Q: What does PBEsol on HSE06+D3(BJ) geometries give for a Se vacancy (charge 0; 1.6 Å into the monolayer WSe2 from the interface; nearest its centre are W at 2.4 Å, W at 2.4 Å and W at 2.5 Å) in a stack of amorphous HfO₂ on single-layer WSe₂ (remark: atoms' shifts narrowly missed their lab check; one small model of the interface)?
A: The initial-state Se 3d binding-energy shift caused by the defect (one atom 3.5 Å from the defect's centre) is -0.09 eV, the initial-state O 1s binding-energy shift caused by the defect (one atom 3.5 Å from the defect's centre) is -0.02 eV, the initial-state Hf 4f binding-energy shift caused by the defect (one atom 3.8 Å from the defect's centre) is -0.04 eV, the initial-state W 4f binding-energy shift caused by the defect (mean over 2 atoms 4.1 Å from the defect's centre) is 0.04 eV, the initial-state W 4f binding-energy shift caused by the defect (one atom 4.2 Å from the defect's centre) is 0.03 eV and the initial-state O 1s binding-energy shift caused by the defect (one atom 4.2 Å from the defect's centre) is 0.00 eV.